Task: estimate the PET-OMAD-S (machine-learned potential) result for InGa₂B₂P₅ (#160).
Answer: V/N 17.3 Å³/atom

Q: What does PET-OMAD-S (machine-learned potential) give for CaGa₂Si₂ (#194)?
A: The V/N is 20.4 Å³/atom.

Q: What does DFT-r2SCAN give for InGaAlBP₄ (#82)?
A: The min. optical phonon freq. at Γ (imag. as negative) is 120.0 cm^-1, the orientationally averaged electronic relative permittivity ε_r,∞ is 9.495 and the directionally averaged long-wavelength refractive index is 3.081.

Task: estimate the PBEsol+U result for Li₅CuO₄ (#12).
Answer: electron effective mass 1.06 mₑ